First-principles data

Calculations on interstitial Pt in Si2CN4 (Aea2) with G0W0@r2SCAN + r2SCAN relaxation energies (remark: a lower state may be missing; spin-orbit coupling matters here, and is left out; less sure for a partly filled d or f shell; the host's gap may be too narrow; not converged with the cell's size; not checked against measurements) yield a (2−/0) level relative to the valence band maximum of 4.26 eV.
With HSE, we obtain for N in an interstitial position adjacent to Ta replacing Hf (N_i–Ta_Hf) in baddeleyite-type hafnium oxide (in its lowest form at each charge) (remark: the pair may not be bound; not checked against measurements) a (0/2+) level relative to the valence band maximum of 2.18 eV, a pressure coefficient of the (+2/0) transition level relative to the valence band maximum of 15 meV/GPa and a pressure derivative of the (+2/0) level depth below the conduction-band minimum of -15 meV/GPa.